{"compound": "vitreous InGaZnO4", "system": "reaction Ga-O + NH3 → Ga-NH2 + H-O of one molecule with one Ga-O bond, at one 1.91 Å bond picked for a low transition state, with the attacked Ga bonded to 5 O, and the leaving O to 2 Ga and 1 In at angles of 104° and 105° to the bond, at the transition state", "method": "r2SCAN+rVV10", "remark": "a learned potential made the glass; other bonds change too", "net atomic charge on the attacked Ga (Bader) [e]": 1.93, "Bader charge q(O) of the leaving atom [e]": -1.30, "Bader charge on the N atom of the molecule [e]": -1.30, "Bader charge on the transferred H atom [e]": 0.62}
{"compound": "amorphous InGaZnO_x (In/Ga/Zn molar ratio 3/1/2)", "system": "O atom (bonded to 4 In; 2.72 Å from the defect) at interstitial H (charge -1; as H on metal; nearest metals Zn at 1.7 Å, In at 1.8 Å, In at 2.8 Å, In at 2.8 Å and Ga at 3.4 Å)", "method": "r2SCAN", "remark": "not checked against measurements; a learned potential made the glass; usually not the lowest form at this charge; without the cell's charged background, about 0.2 eV higher per unit of positive charge; with the core hole its sign may differ", "initial-state contribution to the O 1s binding energy shift from the average over O atoms in the defect-free film [eV]": -0.08, "O 1s binding energy shift in the initial-state approximation, relative to the same atom without the defect [eV]": -0.05}
{"compound": "NH2 adsorbed on bare C(100)-(2×1), symmetric-dimer reconstruction", "system": "intact molecule, surface coverage 0.99 nm^-2", "method": "HSE06-D3//r2SCAN+rVV10", "remark": "the same calculation in r2SCAN+rVV10 missed its lab check", "adsorption energy, negative when adsorption is favourable [eV]": -3.76}
{"compound": "aqueous-phase scission of the silicon–oxygen bond in SiF3-OSiH3 (a molecular model for SiO2) by the HF2⁻ ion", "system": "with 2 extra explicit water molecules and 1 M etchant, via an associative route", "method": "LC-ωPBE-D3(BJ)/SMD//B3LYP-D4", "remark": "this method missed its lab check", "G_rel of the 4th TS (Si–O bond-breaking step, 25 °C, separated reactants as reference) [kJ/mol]": -15.2, "ΔG(separated reactants → product complex) at 25 °C [kJ/mol]": -36.6}